Q: What does r2SCAN give for Al2Zn3Se6 in R3, no. 146?
A: The bulk modulus is 46 GPa.

Task: estimate the r2SCAN result for CoFe2As3 in Cmc21, no. 36.
Answer: density 7.71 g/cm³, energy above competing phases 95 meV/atom, cohesive energy 3.88 eV/atom and states at Fermi level 0.58 per eV per atom

Q: What does r2SCAN give for AlInNb6 in F4132, no. 210?
A: The volume is 18.1 Å³/atom.

Task: estimate the r2SCAN result for Cu3Mn3As2P in P-62m, no. 189.
Answer: lead of parallel spins over the best other order -233 meV per magnetic atom

Task: estimate the r²SCAN+U result for Co2Mg5O7 in C2/m, no. 12.
Answer: volume 9.4 Å³/atom

Task: estimate the r2SCAN result for CdEuSbH in P4/nmm, no. 129.
Answer: density 7.33 g/cm³, energy above competing phases 3 meV/atom, cohesive energy 2.68 eV/atom and states at Fermi level 0.02 per eV per atom

Q: What does r²SCAN+rVV10 give for TaHg2Br6 in P-1, no. 2?
A: The computed band gap is 1.43 eV.

Q: What does HSE06 give for MnWSb in F-43m, no. 216?
A: The computed band gap is 0.26 eV.